PBEsol ΔSCF on r2SCAN+rVV10 geometries predicts that a surface F atom (bonded to Hf; 0.5 Å below the adsorbate-free surface's top heavy atom) beside intact adsorbed XeF2 on monoclinic HfO2 (-111) surface after fluorination (18.3 × 10¹⁴ F atoms/cm²) (surface coverage 0.76 nm⁻²) (remark: its lab check passed, but had no case like this; the surface is metastable, as it has a lower form; a bond of the surface opens) has a F 1s binding energy (referenced to the vacuum level of the adsorbate-free surface, calibrated to one measured line) of 691.05 eV. PBEsol ΔSCF on HSE06 geometries predicts that an added F atom (bonded to 1 Si at 1.60 Å; 0.8 Å into the amorphous SiO2 from the Si/SiO2 interface at the channel's lower face) at a Si dangling bond (backed by two Si and one O) with added F (charge 0; 0.1 Å into the amorphous SiO2 from the Si/SiO2 interface at the channel's lower face) in a stack of HfO2/SiO2 on Si(001) (remark: atoms' shifts narrowly missed their lab check; one small model of the interface) has a F 1s BE (vs. Si VBM, calibrated to one measured peak) of 685.77 eV. HSE06 ΔSCF on r2SCAN+rVV10 geometries predicts that an F atom (bonded to Mo; F-Mo 1.84 Å; one of 2 alike) of intact adsorbed MoF6 on bare anatase TiO2(101) (coverage 0.86 per nm²) (remark: its lab check passed, but had no case like this; at best metastable, as a reacted form is lower) has a F 1s binding energy (referenced to the vacuum level of the adsorbate-free surface, calibrated to one measured line) of 690.44 eV. r2SCAN ΔSCF on HSE06 geometries predicts that an added F atom (bonded to 2 In at 2.34 to 2.37 Å with an angle of 115°; 6.6 Å into the amorphous In2O3 from the interface) at an O vacancy with added 2 F (charge 0; 5.5 Å into the amorphous In2O3 from the interface) in a stack of amorphous HfO2 on amorphous In2O3 (remark: atoms' shifts narrowly missed their lab check; one small model of the interface; includes a wider rearrangement of the stack) has a F 1s core level to amorphous In2O3 VBM energy separation (calibrated to one measured peak) of 682.86 eV. PBEsol ΔSCF on r2SCAN+rVV10 geometries gives an F atom (bonded to As of the surface) of reacted SF6 (split into F3S (with no bond to the surface), F (on In), F (on As) and F (on Ga)) on In0.5Ga0.5As(110) (clean surface) (surface coverage 0.69 nm⁻²) (remark: its lab check passed, but had no case like this; the alloy is an ordered stand-in; other products may be lower) a F 1s binding energy (referenced to the vacuum level of the adsorbate-free surface, calibrated to one measured line) of 689.22 eV. r2SCAN ΔSCF on r2SCAN+rVV10 geometries gives an F atom (bonded to 2 Cu of the surface; one of 2 alike) of reacted XeF2 (split into Xe (on Cu) and 2 × F (on Cu)) on bare Cu(100) surface (surface coverage 0.99 nm⁻²) (remark: its lab check passed, but had no case like this; other products may be lower) a F 1s BE (vs. E_F, one-point calibration to experiment) of 682.85 eV. PBEsol ΔSCF on r2SCAN+rVV10 geometries gives an F atom (bonded to Zn of the surface; accepting 2 H bonds from O) of reacted NF3 (split into NO (with O from the slab, on O) and 3 × F (on Zn)) on hydroxylated w-ZnO(0001) with a bridging OH coverage of 5.6 nm⁻² (surface coverage 0.92 nm⁻²) (remark: its lab check passed, but had no case like this; the slab has an unscreened polarization field; the slab's own field lowers the top's lines by roughly 0.2 eV against the substrate's; other products may be lower) a F 1s binding energy (referenced to the vacuum level of the adsorbate-free surface, calibrated to one measured line) of 687.70 eV. r2SCAN ΔSCF on r2SCAN+rVV10 geometries gives an F atom (in C5H2F6O2; bonded to C; F-C 1.34 Å; one of 3 alike) of reacted hexafluoroacetylacetone (enol) (inserted into a surface Si-Si bond) on Si(100)-(2×1) with the dangling bond of every dimer atom saturated by one F (surface coverage 0.85 nm⁻²) (remark: its lab check passed, but had no case like this; other products may be lower) a F 1s binding energy (referenced to the vacuum level of the adsorbate-free surface, calibrated to one measured line) of 693.11 eV. PBEsol ΔSCF on HSE06 geometries gives an added F atom (bonded to 3 Hf at 2.17 to 2.37 Å; 1.8 Å into the amorphous HfO2 from the interface) at an O vacancy with added F (charge +1; 1.8 Å into the amorphous HfO2 from the interface) in a stack of amorphous HfO2 film on amorphous InGaZn4O7 (remark: atoms' shifts narrowly missed their lab check; one small model of the interface) a core-level F 1s binding energy (on a scale that puts the mean O 1s line of the amorphous HfO2 at 531 eV, calibrated to one measured line of each element) of 686.67 eV. r2SCAN ΔSCF on r2SCAN+rVV10 geometries predicts that an F atom (in ClF; bonded to Cl) of reacted ClF3 (split into ClF (on Pt) and 2 × F (on Pt)) on bare Pt(111) surface (surface coverage 0.94 nm⁻²) (remark: its lab check passed, but had no case like this; other products may be lower) has a F 1s BE (vs. E_F, one-point calibration to experiment) of 683.12 eV. PBEsol ΔSCF on r2SCAN+rVV10 geometries predicts that an F atom (in F5W; bonded to W; F-W 1.90 Å) of the adsorbed product of the step WF6 → WF5* + F* on bare Al(111) surface (surface coverage 0.91 nm⁻²) (remark: its lab check passed, but had no case like this; the product may have lower forms) has a F 1s BE (vs. E_F, one-point calibration to experiment) of 683.34 eV. HSE06 ΔSCF on r2SCAN+rVV10 geometries predicts that an F atom (in F3S; bonded to S; F-S 1.73 Å; one of 2 alike) of reacted SF4 (split into CH3F3S (with CH3 from the slab, with no bond to the surface) and F (on Si)) on silylated SiO2 (α-cristobalite, (101) face) with 2.4 –OSi(CH₃)₃ and 2.4 residual OH per nm² (surface coverage 0.61 nm⁻²) (remark: its lab check passed, but had no case like this; one of several forms of this termination; other products may be lower) has a F 1s binding energy (referenced to the vacuum level of the adsorbate-free surface, calibrated to one measured line) of 689.89 eV.